According to GGA-PBEsol, Sc2TiC2 in C2/c (in the Sc2VC2 lattice) (remark: doubtful) has a λe-ph of 0.276 and an electron mean free path at 300 K of 5.291 nm.
At the r²SCAN level, TaMoW2 in Fm-3m (remark: doubtful: two programs disagree under PBEsol) shows a λe-ph of 0.238.
According to r²SCAN, WTaRuNi in Pmmm has a λe-ph of 0.512 and an electron mean free path at 300 K of 5.708 nm.
At the r²SCAN level, MoIrGe in F-43m shows a λe-ph of 0.598 and an electron mean free path at 300 K of 3.361 nm.